Calculated properties

Q: What does r²SCAN+rVV10 on rev-vdW-DF2 geometries give for an ordered monolayer of the alcohol C12H26O (R-OH → RO* + ½ H2, R = dodecyl) on pristine (111) facet of Al (packing density 4.84 molecules/nm², 1 per supercell) (remark: not checked against measurements; a thicker slab binds a little more weakly)?
A: The grafting energy per molecule from the vapour onto the ungrafted surface (favourable when negative) is -1.98 eV.

Q: What does optB88-vdW//rev-vdW-DF2 give for HCOO adsorbed on Ir(111) precovered with 1.9 (Cp) per nm² (1.61 nm² cell) (remark: the same calculation in rev-vdW-DF2 missed its lab check on clean surfaces; the layer has a lower arrangement that the search missed)?
A: The E_form (ref. H2O(g), CH4(g), H2(g)) is 1.01 eV.

Q: What does r²SCAN on HSE06 geometries give for Sr on Hf's site next to Sr on Hf's site in HfO2 (Pca21) (charge 0, spin 1, about C1 symmetry) (remark: the electron may be partly the host's own)?
A: The combined contribution of all hafnium atoms to the net spin magnetisation is -0.05 electrons, the combined contribution of all oxygen atoms to the net spin magnetisation is 2.02 electrons and the combined contribution of all strontium atoms to the net spin magnetisation is 0.03 electrons.

Q: What does PBEsol give for the band of the bend of OH bonded to two Al (the 2nd highest in wavenumber of 3 such; 2 modes per cell) at the reacting site before the step O-H* + Si(nPr)Cl3 → O-Si(nPr)Cl2* + HCl on α-Al2O3(0001) (hydroxylated, bridging OH: 15.3 nm⁻²) (cell covering 1.4 square nanometres) (remark: not checked against measurements; less sure, as it couples to atoms that were held; rough, from few k-points)?
A: The in-plane infrared intensity Ix + Iy per cell is 320 km/mol.

Task: estimate the RPBE on r²SCAN geometries result for Sb migration by the vacancy mechanism in NbN (P-6m2) (on N's site, paired with a vacancy of N, rich limits set by the pure elements or spontaneous vacancies, ignoring other compounds) (remark: the same calculation in r2SCAN missed its lab check; a structure wasn't relaxed in its final electronic state; diffusion in real samples may be far faster).
Answer: Nb-rich activation energy for diffusion via equilibrium vacancies 5.17 eV and N-rich activation energy for diffusion via equilibrium vacancies 7.08 eV

Task: estimate the r²SCAN on r²SCAN+rVV10 geometries result for a Cl atom (in Cl3Hf; bonded to Hf, and to Ga of the surface) of reacted HfCl4 (split into Cl3Hf (on F and Ga) and Cl (on Ga)) on fluorinated β-Ga2O3(010) surface carrying 2.9 terminal plus 8.7 bridging F per nm² (surface coverage 0.73 nm⁻²) (remark: the surface is metastable, as it has a lower form; other products may be lower).
Answer: atoms-in-molecules (AIM) charge on Cl in the ground state -0.59 e, Bader charge of Cl with the core hole (hole charge included) 0.08 e and Bader electrons gained by the adsorbate upon core-hole creation (overestimates the charge transfer) 0.24

Q: What does HISS + one-dimensional multiphonon theory with HSE06 coupling give for a Pt_Ga center in zinc-blende GaP (M_tot = 2 μ_B at q = +1, M_tot = 3 μ_B at q = 0) (remark: the spin is unsure; from an extrapolated curve; such values missed their lab check badly, and real capture can be far faster)?
A: The hole capture cross-section σp at 300 K via direct multiphonon emission, defect charge q = 0 before capture is 7.7e-15 cm².

Task: estimate the r²SCAN+rVV10 result for the band of the symmetric Si-C stretch of CH3 bonded to Si (mixed with the symmetric Si-O stretch of O bonded to two Si; one mode per cell) at the reacting site before the step O-SiMe3* + BCl3 → O-BCl2* + SiMe3Cl (earlier: SiMe3(NMe2) binds at O-H and loses NMe2 as HNMe2) on Q³ α-cristobalite SiO2(101) surface (4.9 SiOH nm⁻²) (cell covering 1.6 square nanometres) (remark: such values missed their lab check in r2SCAN+rVV10; less sure, as it couples to atoms that were held).
Answer: vibrational frequency in the harmonic approximation 600 cm-1 and harmonic vibrational frequency upon H-to-D isotopic substitution 545 cm-1